Au5SbS4 (P1)
functional: r2SCAN+rVV10
calculated band gap Eg: 1.1 eV

MgAl2SiN4(010) slab (Pc)
functional: r2SCAN
E_vac − E_VBM: 4.9 eV

SrCaRe2O6 (Pmc2_1)
functional: HSE06
average volume per atom: 12 Å3/atom

Sc2B (P-6m2)
functional: r2SCAN
theoretical density: 3.23 g/cc
ΔE vs. competing phases: 20 meV per atom
cohesive energy of the solid: 5.18 eV/atom
total density of states (TDOS) at EF: 0.55 per eV per atom